Calculated properties

[r2SCAN] GaN (gallium nitride), Zn_Ga–Al_Ga center, spin magnetic moments of 1 and 0 μB in charge states 0 and -1, respectively (remark: depends on the cell's size; such barriers missed their lab check, and real ones can be far lower): height of the crossing point above the initial-state minimum in the configuration coordinate diagram, hole capture at q = -1 = 0.00 eV, hole capture barrier from Marcus theory (initial charge state -1) = 0.00 eV